Computed values

When a neutral Zr vacancy (site 2 of 2) in a sheet of Zr3TaSe8 (36-atom cell) is calculated with optPBE-vdW, the mean density of states in a window of roughly ±0.4 eV centred on EF is 0.321 states/eV per atom. We ran r2SCAN on the neutral Pd vacancy (V(Pd)) in BaPdSn (P213) (24-atom cell) and found that its mean density of states in a window of roughly ±0.4 eV centred on EF is 0.402 states/eV per atom.